First-principles data

crystal & symmetry & system & theory & remark & result \\
\hline
CaP4 & P21/c & - & HSE06 & - & calculated energy band gap 1.10 eV \\
V3Ir4Al8 & Pm-3m & neutral Va_{V} defect, 30 atoms per supercell, pure elements as reference & MS-PBEl & doubtful: it includes the strain energy of another functional's geometry & formation energy E_f 0.69 eV \\
VPdAu(1 0 0) slab & I4mm & film thickness 11.0 Å & r²SCAN+D3(BJ) & - & workfunction 4.48 eV \\
Ag4CuIn(11-20) slab & P3m1 & film thickness 7.3 Å & PBEsol & - & workfunction 4.27 eV \\
Fe2Pt2Ni5 & C2/m & - & PBEsol & - & density of electronic states g(E) within roughly 0.2 eV on either side of the Fermi level 1.106 states/eV per atom; spin polarization near EF -66.76 %; largest local magnetic moment (spin contribution) 2.776 μB \\
Ti4IrAu & P4/mmm & Pt_{Ir} defect, substitution level 1/4 & AM05 & doubtful: it includes the strain energy of another functional's geometry & substitution energy E_sub 0.12 eV \\
low-temperature orthorhombic sodium cyanide(0 0 1) slab & Pmmn & film thickness 4.9 Å & PET-MAD-S 1.6 (machine-learned potential) & - & surface energy σ 0.48 J m-2 \\
Ga3PAs2 & C2 & (100) surface, 17.8 Å film & LDA & - & CBM depth below vacuum 4.36 eV \\
SrAc2S2H4 & I4/mmm & neutral Sr_{Ac} defect, 45 atoms per supercell, pure elements as reference & r²SCAN+SOC & doubtful: it includes the strain energy of another functional's geometry & formation energy E_f 2.53 eV \\
Sr2CuO3 & Immm & - & r²SCAN+rVV10 & - & density of electronic states g(E) within roughly 0.4 eV on either side of the Fermi level 0.125 states/eV per atom \\
MgHg2Hf3Ti3Ag3 & Cmm2 & - & HSE06 & - & E_f -0.11 eV/atom \\
AuHS & Aem2 & two-dimensional crystal, 1 monolayer & HSE12 & - & CBM depth below vacuum 2.39 eV \\
Hf2Zr2VN5 & R-3m & O substituting for N (next to 3 Hf and 3 Zr), 1 in 20 & PBEsol+DMFT & - & max. long-lived d moment (PM state) 2.157 μB; largest unscreened (instantaneous) d-shell local moment 2.540 μB \\
Sc2Hf3ZrZn6 & I4mm & - & r2SCAN & - & E_f -0.30 eV/atom \\
Ti2TaSi6 & C222 & - & r²SCAN-L & doubtful: it includes the strain energy of another functional's geometry & E_f -0.41 eV/atom \\
ZrCrAlC(11-20) slab & P-6m2 & film thickness 7.7 Å & PBEsol & - & workfunction 3.27 eV \\
SrAg2AlSe4 & I222 & - & PBEsol & - & density of electronic states g(E) within roughly 0.4 eV on either side of the Fermi level 0.283 states/eV per atom \\
CdHgAsBr & Pmma & sheet, 2 layers & PET-MAD-S 1.6+D3(BJ) (machine-learned potential) & - & cleaving energy 0.38 J m-2 \\
Co5Cu2 & Immm & - & BEEF-vdW & doubtful: it includes the strain energy of another functional's geometry & E_f 0.12 eV/atom \\
Sr2MgAg3Bi4 & C222 & Hf substituting for Sr, 1 in 6 & PBEsol & - & density of electronic states g(E) within roughly 0.4 eV on either side of the Fermi level 0.257 states/eV per atom \\
cubic BaMoO3 & - & Te_{Mo} defect, with 12.5% tellurium & PBEsol+DMFT & - & max. long-lived d moment (PM state) 1.050 μB; largest unscreened (instantaneous) d-shell local moment 1.952 μB \\
Tl2SeI4(1 0 1) slab & I4/mmm & film thickness 11.7 Å & r²SCAN+SOC & - & IP 5.43 eV \\
Hf2TaGe2 & P4/mbm & neutral Vac_{Ge} defect, 30 atoms per supercell, pure elements as reference & SevenNet-0 (machine-learned potential) & - & formation energy E_f 2.42 eV \\
Sr2Ag2ZrS5 & C2/m & - & HISS & - & calculated direct gap Eg,dir 1.883 eV; direction-averaged hole mass mh (harmonic mean) 0.550 m_0 \\